## Al<sub>3</sub>BP<sub>4</sub> [No. 215]
PET-OMat-S (machine-learned potential) results
energy of mixing from AlP and BP in the F-43m structure: 154.7 meV/atom

## CoNiSi<sub>4</sub> [No. 166]
PBEsol results
formation energy: -0.5 eV per atom

## TaWMoN3 [P3m1], P substituting for N (next to 3 Mo and 3 Ta), 1 in 12
PBE results
lattice constant a: 2.946 Å
lattice constant c: 8.759 Å
mean distance from the doped site to its 6 nearest neighbours: 2.368 Å
change in volume per atom: 4.223 %

## CdI2-type hafnium diselenide, isolated sheet, N = 2 layers
r2SCAN results
theoretical band gap: 0.8 eV
observed: bulk HfSe2 (P-3m1): band gap 1.13 eV

## beta-zirconium nitride chloride, isolated sheet, N = 2 layers
PBE+D3(BJ) results
electron affinity: 4.8 eV

## WMoSe<sub>2</sub>Te<sub>2</sub> [No. 156], Mo<sub>Se</sub><sup>0</sup> (next to 3 Mo), 24-atom cell, μ<sub>i</sub> = μ<sub>i</sub>(pure element)
PBE results
remark: doubtful: it includes the strain energy of another functional's geometry
formation energy: 4.7 eV

## Zr<sub>2</sub>GeSiO<sub>8</sub> [No. 82]
PBEsol results
remark: doubtful
hole mass (harmonic mean over directions): 1.488 m_e

## MnCoFeNi<sub>5</sub> [No. 123]
PET-OMat-S (machine-learned potential) results
formation energy: 0.0 eV per atom

## BiScSe2Te [R3m]
MACE-MPA-0+D3(BJ) (machine-learned potential) results
formation energy: -0.9 eV per atom

## Bi<sub>2</sub>Sb<sub>2</sub>Te<sub>5</sub>Se [No. 8], isolated sheet, layer count 1
HSE06 results
remark: doubtful
electron affinity: 4.4 eV

## NaBa<sub>3</sub>N [No. 194]
r2SCAN results
density of states within about 0.4 eV of the Fermi level: 0.708 states/eV per atom

## ordered Ba<sub>0.5</sub>Sr<sub>0.5</sub>O(110) surface [No. 123], 10.9 Å thin film
optB88-vdW results
ionization potential: 3.4 eV

## La<sub>2</sub>NiZnSb<sub>4</sub> [No. 115], V<sub>Zn</sub><sup>0</sup>, 32-atom cell, μ<sub>i</sub> = μ<sub>i</sub>(pure element)
PBE results
formation energy: 0.1 eV

## NaCl-type lanthanum monosulfide
r²SCAN+D3(BJ) results
theoretical band gap: 0.0 eV
observed: band gap 0 eV (a metal, no gap)

## Sn<sub>3</sub>S<sub>2</sub>Se<sub>4</sub> [No. 164], P<sub>S</sub>, 12.5% P doping
r2SCAN results
net spin moment of the cell: 1 μB
largest spin moment on one atom: 0.226 μB

## ordered Si<sub>0.5</sub>Ge<sub>0.5</sub> [No. 160]
PBEsol results
lattice constant a: 3.932 Å
lattice constant c: 48.07 Å